Simulation summary

Task: estimate the DD-PBE0 on HSE06 geometries result for a Rh dopant on a Zn site in zinc oxide (charge +1, spin 1, about C3v symmetry, nucleus: Zn with 4 O at 1.94 to 2.01 Å, 2.99 Å from the atom with the most spin, mean of 3 alike) (remark: the isotropic part lacks core polarization).
Answer: isotropic hyperfine coupling constant of ⁶⁷Zn -1.81 MHz and axial hyperfine parameter b(⁶⁷Zn) (where A∥ = a + 2b) 0.12 MHz